Crystal  Space group  System  Functional  Remark  Result
the reaction BH3* + Cl* → BH2* + HCl* on Mo(110) precovered with 8.9 Cl per nm²  -  1.12 nm² cell  rev-vdW-DF2  not checked against measurements; the layer rearranges into a higher form than its reference, and a lower one may exist  reaction energy E_rxn, non-interacting separate adsorbates 0.41 eV
gas-phase reaction RuO4 + Si(NH2)(OSiH3)3 → RuO3(NHSi(OSiH3)3)(OH)  -  second reactant: a molecular model of an amino group on oxide; surface modeled: silicon oxynitride  ωB97M-V//ωB97X-D3(BJ)  not checked against measurements; a species has a lower, rearranged form  ΔH of reaction at 298 K 101.5 kJ/mol; reaction free energy ΔG at 100 °C and 1 bar 172.9 kJ/mol; reaction free energy ΔG at 200 °C and 1 bar 192.2 kJ/mol; reaction free energy ΔG at 300 °C and 1 bar 211.2 kJ/mol; reaction free energy ΔG at 400 °C and 1 bar 230.0 kJ/mol
isolated neutral Ar–Br atom pair  -  lowest electronic state found, relative to the separated-atom limit  scalar-relativistic LDA  not checked against measurements  V(r = 1.1 Å) 80.23 eV; V(r = 1.2 Å) 53.05 eV; V(r = 1.3 Å) 35.54 eV; V(r = 1.4 Å) 24.38 eV; V(r = 1.5 Å) 17.19 eV; V(r = 1.6 Å) 12.04 eV
bare Ru(0001)  -  HfCl4 adsorbed on a full inhibitor layer of butylamine (bound by BuNH2 → C4H10N* + ½ H2; 2.5 per nm²), 1.57 nm² cell  transition-state theory on optB88-vdW//r²SCAN+rVV10  not checked against measurements; with estimated vibrations  kB T² d ln k_des/dT for molecular desorption at 250 °C 0.98 eV; log10 of the first-order rate constant for molecular desorption in s⁻¹ at 150 °C 5.9; log10 of the first-order rate constant for molecular desorption in s⁻¹ at 250 °C 8.2; log10 of the first-order rate constant for molecular desorption in s⁻¹ at 350 °C 9.7
reaction [Sn(H2O)5]²⁺ + C2H8N2 ⇌ [Sn(C2H8N2)(H2O)2]²⁺ + 3 H2O in aqueous solution  -  ligand, in any protonation state: ethylenediamine  ωB97M-V/SMD//B3LYP-D4 with 12 explicit outer waters  this method missed its lab check; the method's mean absolute error on like measurements is 1.8 log units; a structure keeps a stray imaginary mode  log10 of the association constant at 25 °C 6.5; standard-state reaction Gibbs free energy (25 °C) -37.1 kJ/mol
reaction Mo((CH3)3CN)2(N(CH3)2)2(g) + 2 SiCl4(g) + 5 H2(g) → MoSi2(s) + 2 CH3C(CH2)CH3(g) + 2 CH3NCH2(g) + 8 HCl(g) + 2 NH3(g)  -  -  ωB97M-V with measured sublimation enthalpies and rev-vdW-DF2's formation energy of the solid  this method missed its lab check  ΔHr at 298 K 5.19 eV
the reaction Rh(chd)* → Rh* + chd* on Rh(111)  -  chd: 1,3-cyclohexadiene  harmonic transition-state theory on rev-vdW-DF2  this method missed its lab check on barriers; DFT didn't follow the whole path  log10 of the forward rate constant in s⁻¹ at 200 °C 5.6; log10 of the forward rate constant in s⁻¹ at 300 °C 6.8; log10 of the forward rate constant in s⁻¹ at 400 °C 7.6; log10(k_rev/s⁻¹) at 300 °C, per site at unit coverages 8.6
amorphous multicomponent oxide with In, Ga and Zn cations in a mole ratio of 1:4:1  -  random atom, defectless  LAK ΔSCF on r²SCAN geometries  not checked against measurements; a learned potential made the glass  O 1s core-level shift (CLS) from the mean O 1s binding energy of the defect-free film, averaged over the 3 sites with 2 Ga and 1 Zn nearest neighbours 0.22 eV; mean O 1s binding energy of the 7 sites bound to 3 Ga minus that of all O atoms in the defect-free film 0.13 eV; O 1s core-level shift (CLS) from the mean O 1s binding energy of the defect-free film, averaged over the 3 sites with 1 In and 2 Ga nearest neighbours 0.06 eV; mean Zn 2p core-level binding-energy shift over 4 sites (relative to the Zn mean in the defect-free film) 0.30 eV; Zn 2p core-level binding energy shift relative to the Zn average in the defect-free film (minimum over 4 sites) 0.00 eV; ΔBE(Zn 2p) relative to the Zn mean in the defect-free film (max of 4 sites) 0.65 eV
W in place of one Al atom 4.0 Å below the Al-terminated Al3Ta(110) surface  -  -  BEEF-vdW on rescaled rev-vdW-DF2 geometries  the same calculation in rev-vdW-DF2 missed its lab check on pure metals  reaction energy ΔE for host + W(s) → W-substituted host + Al(s) 1.61 eV
amorphous multicomponent oxide with In, Ga and Zn cations in a mole ratio of 2:1:1  -  O atom (of a hydroxyl; neighbours Zn at 1.91 Å (which has 4 O), Zn at 2.00 Å (3 O); H at 0.979 Å; 0.98 Å from the defect) at interstitial H (charge -1; as a hydroxyl; nearest metals Zn at 2.5 Å, Zn at 2.6 Å, In at 2.6 Å, In at 2.8 Å and Ga at 2.8 Å)  r²SCAN  not checked against measurements; a learned potential made the glass; metals trap two of the electrons, and in HSE06 such forms are almost never as stable as charge +1; includes a lasting rearrangement of the glass; without the cell's charged background, about 0.2 eV higher per unit of positive charge; with the core hole its sign may differ  initial-state ΔBE(O 1s) vs. the O mean in the defect-free film -0.50 eV; initial-state chemical shift of the O 1s XPS binding energy from the same atom's defect-free value -0.35 eV
cleavage of the Sn–O bond in the tin-oxo resist model cluster Sn(CH3)(OH)2-OSn(OH)2CH3 by aqueous HBr  -  route starting with metal binding of the new group, in 1 M pre-associated etchant with 3 extra explicit solvent waters  r²SCAN-D4/SMD//B3LYP-D4  this method missed its lab check; no saddle was found, so a constrained structure stands in for it; includes the metal's uptake of water; the metal may hold too few waters; forms with a further bridge, which can be much lower, were left out  Gibbs free energy of TS2 (Sn–O bond cleavage) relative to the separated reactants at 25 °C -19.9 kJ/mol
amorphous In-Ga-Zn oxide (In:Ga:Zn = 1:2:1)  -  O atom (neighbours Ga at 1.86 Å (which has 3 O), Ga at 1.97 Å (5 O), In at 2.13 Å (5 O); 2.78 Å from the defect) at an O vacancy (charge +1; the missing O was bonded to 2 Ga and 1 Zn; nearest metals Zn at 1.8 Å, Ga at 1.8 Å, Ga at 2.9 Å, Ga at 3.2 Å and Ga at 3.2 Å)  LAK on r²SCAN geometries  not checked against measurements; a learned potential made the glass; this form is never the stable one in HSE06  one-third of the trace of the ¹⁷O hyperfine tensor -37.0 MHz; smallest-magnitude principal component of the oxygen-17 hyperfine interaction -28.6 MHz; ¹⁷O hyperfine coupling Ayy (intermediate-magnitude principal value) -28.7 MHz; principal ¹⁷O HFCC (largest in magnitude) -53.7 MHz
θ-TaN(0001), with a full layer of NH in the places of the next N  -  reaction N-H* + HfCl4 → N-HfCl3* + HCl (first ligand exchange), 0.89 nm² cell  RPBE//r²SCAN+rVV10  not checked against measurements; its electronic state is in doubt  adsorption energy before reaction (negative if bound) 0.61 eV; ΔE_rxn from the separated reactants to the separated products 0.32 eV; E_rxn with the gaseous product still adsorbed, relative to the separated reactants 0.26 eV; desorption energy of the gaseous product 0.05 eV
Rh(acac)3 adsorbed on Si-terminated MnP-type RhSi(011) (axes b < a < c) precovered with 2.5 N(CH3)2 per nm²  -  1.58 nm² cell, acac: acetylacetonate  r²SCAN+rVV10//rev-vdW-DF2  the same calculation in rev-vdW-DF2 missed its lab check on clean surfaces  adsorption energy, with more negative values meaning stronger binding -1.27 eV
zinc-blende ZnTe  -  N_Te–H_i center, charge 0, C3v symmetry, local vibrational mode: the highest of 5, mainly a stretch of N-H  RPBE at r²SCAN's lattice  -  harmonic vibrational frequency (64-site supercell, single k-point) 3319 cm-1
Si-H bond cleavage in SiH(GeH3)F-H (SiGe cluster model) by aqueous OH⁻  -  extra explicit waters: 3, etchant: 1 M, mechanism: associative  ωB97M-V/SMD//B3LYP-D4  this method missed its lab check; in ωB97M-V/SMD it lies below a neighboring minimum, so is no barrier from that side  ΔG(TS3, H transfer) vs. separated reactants at 25 °C 9.8 kJ/mol
4H-SiC  P63mc  Mo on C's site, 4H polytype, hexagonal (h) C site, neutral, Mo relaxed off the site, like an interstitial beside a vacancy, 1e20 defects/cm³  PBEsol (partly with r²SCAN force constants) + T-matrix and Boltzmann transport  the same calculation in r2SCAN missed its lab check; from a small supercell, whose images affect the defect strongly  lattice thermal conductivity perpendicular to the c axis at 300 K 132 W m-1 K-1; lattice contribution to the thermal conductivity in the c direction at 300 K 122 W m-1 K-1
an isolated pair of neutral O and Si atoms  -  lowest electronic state found, head-on collision, by centre-of-mass energy  scalar-relativistic ωB97M-V  not checked against measurements  distance of closest approach at 1000 eV 0.3179 Å; distance of closest approach at 3000 eV 0.1874 Å
the reaction (Cp)* → CHCHCHCHCH* on Si-terminated PtSi(011) (axes b < a < c)  -  -  optB88-vdW//rev-vdW-DF2  the same calculation in rev-vdW-DF2 missed its lab check  energy barrier for the surface reaction from the adsorbed initial state 1.66 eV
ZrSi2 (zirconium disilicide)  Cmcm  geometry optimized at the r²SCAN level, axis convention c < a < b  HSE  -  ballistic-limit conductance per cross-sectional area, current crossing the (111) plane 0.341 ×10¹⁵ S/m²
Al-rich 1/2[1 -1 1](1 0 0) APB in CsCl-type OsAl  -  -  r²SCAN + Landauer transport  this method missed its lab check on pure metals' clean boundaries  specific resistance 2.86 fΩ m²; R̄ 78.3 %; area-normalized Landauer conductance 0.2738 ×10¹⁵ S/m²
amorphous multicomponent oxide with In, Ga and Zn cations in a mole ratio of 10:1:1  -  12 O atoms (those within 4 Å of the defect) at interstitial H (charge -1; as H on metal; nearest metals In at 2.0 Å, In at 2.0 Å, In at 2.5 Å, In at 3.0 Å and Zn at 3.1 Å)  r²SCAN  not checked against measurements; a learned potential made the glass; usually not the lowest form at this charge; without the cell's charged background, about 0.2 eV higher per unit of positive charge  average defect-induced change in the initial-state O 1s binding energy of the same atoms -0.15 eV
Cu (copper)  Fm-3m  Se_Cu  RPBE + defect scattering theory  -  dilute-limit defect resistivity per at.% 8.80 μΩ cm per at.%
gaseous ZnEt(nBu)  -  name: butyl(ethyl)zinc  PBE0-D3(BJ)//ωB97X-D3(BJ)  -  first vertical ionization energy 8.31 eV